DFT results

| Crystal | Space group | Case | Method | Remark | Result |
|---|---|---|---|---|---|
| diamond cubic Si | Fd-3m | Ge on Si's site next to interstitial Co, charge +1, spin 1, about C2v symmetry, nucleus: Si with 4 Si at 2.35 to 2.39 Å and 1 Co at 2.42 Å, 2.42 Å from the atom with the most spin, mean of 2 alike | DD-PBE0 on HSE06 geometries | - | net spin within the atom's Voronoi cell 0.044 electrons |
| baddeleyite-type hafnium dioxide | - | F interstitial neighboring the H interstitial, charge +1, spin 1/2, about C1 symmetry, nucleus: Hf with 7 O at 2.05 to 2.24 Å, 3.06 Å from the atom with the most spin | PBEsol on HSE06 geometries | - | net spin within the atom's Voronoi cell -0.005 electrons |
| beta-trisilicon tetranitride | - | Sb at the N position, charge +1, spin 1/2, on the N site with 3 Si at a mean 1.74 Å, about Cs symmetry, nucleus: Si with 4 N at 1.70 to 1.84 Å, 4.99 Å from the atom with the most spin | r2SCAN on HSE06 geometries | this charge is never the stable one | net spin within the atom's Voronoi cell 0.005 electrons |
| 4H-carborundum | - | N interstitial neighboring the O interstitial, 4H polytype, charge +2, spin 1/2, about Cs symmetry, nucleus: Si with 4 C at 1.85 to 1.90 Å, 2.77 Å from the atom with the most spin, mean of 2 alike | HSE | - | net spin within the atom's Voronoi cell 0.037 electrons; s-projected spin magnetization within the atom's PAW sphere 0.006 electrons; integrated p spin density inside the atomic PAW sphere 0.022 electrons; d-orbital spin population in the atom's PAW sphere 0.005 electrons |